Calculated properties

Q: What does r²SCAN+rVV10 give for MgCp2 adsorbed on bare Rh(111) (adsorbed without dissociation, 1.01/nm²) (remark: partly dissociated, with a bond stretched by over 18%; at best metastable, as a reacted form is lower in r2SCAN+rVV10)?
A: The surface preparation energy (distortion to the adsorption geometry) is 0.37 eV, the energy cost of distorting the adsorbate from its free geometry to its adsorbed geometry is 3.16 eV, the interaction energy between the deformed adsorbate and the deformed surface is -6.15 eV and the non-local dispersion part of the adsorption energy is -1.03 eV.

Task: estimate the DFT (r2SCAN) result for Sc₃OsC₄ in C2/m (structure optimized with r2SCAN, axes chosen so that a > c > b).
Answer: product of bulk resistivity and electron mean free path ρ0λ (constant λ, conductivity averaged over directions) 25.7 ×10⁻¹⁶ Ω m²

Q: What does DFT (r2SCAN) give for the Mo_{Ga} defect in ordered Ga₀.₁₂₅Al₀.₈₇₅N in Cm (ordered alloy)?
A: The Q_Bader(Mo), q = +3 is 2.33 e, the Q_Bader(Mo), q = +2 is 2.09 e, the Q_Bader(Mo), q = +1 is 1.83 e, the Q_Bader(Mo), q = -1 is 1.11 e and the Q_Bader(Mo), q = -2 is 0.69 e.

Task: estimate the PBEsol + a wind-force scattering model result for the migration of a substitutional Ir impurity atom into a neighboring V_Ru in Ru in P6₃/mmc (jump vector (0.33, 0.67, 0.5) in fractional coordinates, jump length 2.64 Å) (remark: the same calculation in r2SCAN missed its lab check; its sign is often wrong in transition metals).
Answer: wind effective charge–resistivity product K for current along the hop direction (negative if the atom is pushed with the electrons) 93 μΩ-cm

Q: What does DFT (r2SCAN) give for a Zn atom (bonded to 4 O; 2.58 Å from the defect) at an O vacancy (charge +2; the missing O was bonded to 2 In and 2 Zn; nearest metals In at 2.1 Å, Zn at 2.6 Å, Zn at 2.6 Å, In at 2.7 Å and Zn at 3.2 Å) in amorphous ternary oxide containing indium and zinc in a mole ratio of 1 to 3 (remark: not checked against measurements; a learned potential made the glass; includes a lasting rearrangement of the glass; without the cell's charged background, about 0.2 eV higher per unit of positive charge; with the core hole its sign may differ)?
A: The Zn 1s binding energy shift without final-state effects, relative to the Zn average in the defect-free film is 0.10 eV and the initial-state chemical shift of the Zn 1s XPS binding energy from the same atom's defect-free value is 0.36 eV.

Q: What does LAK on r²SCAN geometries give for a Zn atom (neighbours O at 1.90, 1.98 and 2.00 Å; nearest metal Zn at 2.80 Å; 1.91 Å from the defect) at an O vacancy (charge +1; the missing O was bonded to 1 In and 2 Zn; nearest metals Zn at 1.7 Å, Zn at 1.9 Å, In at 2.4 Å, In at 3.4 Å and Zn at 3.6 Å) in amorphous In-Zn oxide (In:Zn = 1:1) (remark: a learned potential made the glass; it may ionize in a larger cell; this form is never the stable one in HSE06)?
A: The Ns↑ − Ns↓ in the atom's PAW sphere is 0.036 electrons, the np↑ − np↓ within the atomic PAW sphere is 0.045 electrons and the spin-up minus spin-down d occupation in the atom's PAW sphere is 0.009 electrons.

Task: estimate the DFT-PBEsol result for anatase TiO2 with 2 La for Ti and 2 interstitial H in 8 formula units (lowest arrangement found, stress-free, space group P-1, the ideal anatase cell's axes a ≤ b) (remark: not checked against measurements; the anatase cell is partly reconstructed).
Answer: unit-cell edge length a 3.729 Å, b-axis length 3.976 Å, unit cell parameter c 10.870 Å, Vf.u. 39.49 Å^3 and largest cell-angle deviation Δθ_max from 90° 10.6 degrees

Q: What does hybrid DFT (HSE06) give for Te on Si's site next to a vacancy of Si in diamond cubic Si in Fd-3m (charge +1, spin 1/2, about Cs symmetry, nucleus: Si with 4 Si at 2.35 to 2.36 Å, 3.83 Å from the atom with the most spin, mean of 2 alike) (remark: the isotropic part lacks core polarization)?
A: The ²⁹Si principal hyperfine coupling constant (smallest in magnitude) is -21.3 MHz, the ²⁹Si A-tensor principal component of second-largest magnitude is -22.2 MHz and the largest-magnitude principal value of the ²⁹Si hyperfine tensor is -36.8 MHz.

Task: estimate the RPBE at r²SCAN's lattice result for the N_{Si} defect in beta-Si₃N₄ (charge state +2, Cs symmetry).
Answer: average distance between the defect N atom and 3 neighboring N atoms 1.367 Å

Q: What does optB88-vdW//rev-vdW-DF2 give for SiHCl on Si-terminated C54-TiSi₂(111) (remark: the same calculation in rev-vdW-DF2 missed its lab check; some starts fell apart, so it may be short-lived)?
A: The E_form (ref. SiH₄(g), HCl(g), H₂(g)) is -1.28 eV.

Task: estimate the transition-state theory on rev-vdW-DF2//r²SCAN+rVV10 result for the reaction O-H* + SiMe3(NMe2) → O-SiMe3* + HNMe2 (SiMe3(NMe2) = (dimethylamino)trimethylsilane) on amorphous SiO₂ with a methylated surface, used as a model of SiOCH, having 2.8 Si-CH₃ and 1.4 OH per square nanometer (1.45 nm² supercell, gas pressure 10 Pa) (remark: this method missed its lab check on sticking probabilities; one patch of a glass that a learned potential made; the slab may have a lower form).
Answer: log₁₀ of the net reaction rate per surface site (s⁻¹) at 150 °C, side reactions ignored -0.5, log₁₀ of the net reaction rate per surface site (s⁻¹) at 250 °C, side reactions ignored -0.8, log₁₀ of the net reaction rate per surface site (s⁻¹) at 350 °C, side reactions ignored -1.0 and log₁₀ of the net reaction rate per surface site (s⁻¹) at 450 °C, side reactions ignored -1.2

Task: estimate the LAK on r²SCAN geometries result for a Ga atom (neighbours O at 1.87, 1.87 and 1.90 Å; H at 1.58 Å; nearest metal Ga at 2.81 Å; 1.58 Å from the defect) at an O vacancy holding one H (charge -1; as H on metal; the missing O was bonded to 1 Ga and 2 Zn; nearest metals Ga at 1.8 Å, Zn at 2.3 Å, Zn at 2.7 Å, In at 3.1 Å and Ga at 3.8 Å) in amorphous InGaZnO4 of low density (4.75 g/cm³) (remark: such values missed their lab check; a learned potential made the glass; metals trap two of the electrons, and in HSE06 such forms are almost never as stable as charge +1).
Answer: ⁷¹Ga QCC (C_Q) 25.0 MHz and asymmetry ηQ of the quadrupole coupling tensor 0.49

Task: estimate the scalar-relativistic MP2 result for an isolated pair of neutral Co and Nb atoms (lowest electronic state found, relative to the separate atoms) (remark: not checked against measurements).
Answer: energy relative to the separated atoms at R = 0.7 Å 530.1 eV, energy relative to the separated atoms at R = 0.8 Å 291.3 eV, energy relative to the separated atoms at R = 0.9 Å 165.4 eV, energy relative to the separated atoms at R = 1 Å 95.13 eV and energy relative to the separated atoms at R = 1.1 Å 53.63 eV

Task: estimate the r²SCAN+rVV10//rev-vdW-DF2 result for SiH₃* -> SiH₂* + H* on PtSi(011) with Si termination, in the b < a < c setting (remark: not checked against measurements).
Answer: reaction energy with each species adsorbed separately -0.41 eV

Task: estimate the HSE06 on r²SCAN geometries result for an O vacancy holding one H (charge 0; as H on metal; the missing O was bonded to 4 In; nearest metals In at 2.0 Å, In at 2.2 Å, In at 2.2 Å, In at 2.7 Å and Zn at 3.6 Å) in amorphous ternary oxide containing indium and zinc in a mole ratio of 2 to 1 (remark: not checked against measurements; a learned potential made the glass; it may ionize in a larger cell; this form is never the stable one in HSE06).
Answer: standard deviation of the complete electron paramagnetic resonance line shape from hyperfine coupling to indium, gallium and hydrogen nuclei 265.5 mT, overall ESR hyperfine broadening from In, Ga and H nuclei (standard deviation σ, single dominant nucleus excluded) 132.9 mT and spin participation ratio (as a fraction of a cell of about 170 atoms) 0.056

Task: estimate the hybrid DFT (HSE06) result for an interstitial O₂ in amorphous InGaZnO_x (In:Ga:Zn = 1:3:2) (at a site beside a void where it rests at charge 0 as a triplet O2 molecule, with O bonded to In at 2.39 Å, and O bonded to Zn at 2.41 Å) (remark: a learned potential made the glass; not checked against measurements, and a related check on crystals missed; one site in one model).
Answer: U_eff 0.40 eV

Task: estimate the harmonic transition-state theory on optB88-vdW//rev-vdW-DF2 result for cyclo[CH₂CH₂CH₂CHCHCH]* → chd* + H* on Ir(111) (chd: 1,3-cyclohexadiene) (remark: the same calculation in rev-vdW-DF2 missed its lab check on barriers).
Answer: log10 kf(200 °C) in s⁻¹ 6.7, log10 kf(300 °C) in s⁻¹ 7.8, log10 kf(400 °C) in s⁻¹ 8.5 and log10 of the reverse rate constant in s⁻¹ at 300 °C, per site at unit coverages 5.4

Task: estimate the r²SCAN ΔSCF on HSE06 geometries result for an O atom (bonded to 2 Si at 1.62 Å with an angle of 132°; 3.8 Å from the defect's centre; 3.0 Å into the amorphous SiO2 from the interface) at a Si dangling bond (backed by three Si, a model of the Pb1 centre) with added Cl (charge 0; at the interface) in a stack of SiO₂/Si(001) (remark: atoms' shifts narrowly missed their lab check; one small model of the interface).
Answer: ΔBE(O 1s) vs. the interior mean of defect-free amorphous SiO₂ -0.35 eV

Q: What does rev-vdW-DF2 give for an ordered monolayer of the thiol C11H25NS (R-SH → RS* + H*, R = 11-aminoundecyl, H* on a surface anion) on bare monoclinic HfO2(-111) (remark: not checked against measurements; a small difference, which magnifies errors; at one density or more, protons moved, so the layer isn't quite the equation's product)?
A: The differential reaction energy per molecule from 2.29 to 4.58 molecules/nm² (negative = favorable) is -1.8 eV.

Task: estimate the PBE0-D3(BJ)/SMD//B3LYP-D4 result for the aqueous oxidation of the Si-Si bond of Si(SiH3)F2-SiH3 (a cluster model of silicon) by HOCl (3 further explicit waters, etchant at 1 mol/L, multistep oxidation) (remark: this method missed its lab check).
Answer: largest free energy barrier at 25 °C measured from the reactants or any preceding minimum 48.4 kJ mol⁻¹ and lg(k/s⁻¹) per bond from Eyring theory at 25 °C and c(etchant) = 1 mol/L 4.3

Task: estimate the transition-state theory on HSE06-D3(BJ)//r²SCAN+rVV10 result for the reaction O-H* + Ru(EtCp)(NC4H4) → O-Ru(EtCp)* + pyrrole (Ru(EtCp)(NC4H4) = (ethylcyclopentadienyl)(pyrrolyl)ruthenium) on amorphous Al₂O₃ with 7.2×10¹⁴ OH/cm² (1.11 nm² supercell, gas pressure 10 Pa) (remark: r2SCAN+rVV10 missed its lab check on sticking probabilities; a lower path may exist; one patch of a glass that a learned potential made; the slab has a lower form).
Answer: Arrhenius activation energy Ea with the adsorbed state as initial state, T = 250 °C 1.94 eV, decadic logarithm of the rate coefficient in s⁻¹ for reaction out of the adsorbed state at 250 °C -4.9, log10 of the back-reaction rate constant in s⁻¹ at 250 °C 9.7 and log10 of the reaction probability at 250 °C -5.2

Task: estimate the scalar-relativistic PBE0 result for an isolated pair of neutral Nb and Hf atoms (lowest electronic state found, relative to the separate atoms) (remark: not checked against measurements; lacks spin-orbit coupling, which matters here).
Answer: energy relative to the separated atoms at R = 1.8 Å 0.304 eV, energy relative to the separated atoms at R = 2 Å -2.187 eV and energy relative to the separated atoms at R = 2.2 Å -2.663 eV

Q: What does PBEsol on r²SCAN+rVV10 geometries give for a nitrogen vacancy point defect sitting on the 180° wall between polar domains, wall plane (213̄0), in GaN with the wurtzite (B4) structure (IDB* wall with one kink per 2.5 unit cells, moving by kink propagation, q = +3, wall area per defect 87 Å²) (remark: not checked against measurements)?
A: The energy barrier for moving the defect-free domain wall over the same wall area is 1.095 eV.

Task: estimate the RPBE//rev-vdW-DF2 result for the surface step HCOOH* + Cl* → HCOO* + HCl* on the (110) face of tungsten (remark: a lower path, on which other bonds change too, may exist).
Answer: barrier height from the separately adsorbed reactants 1.35 eV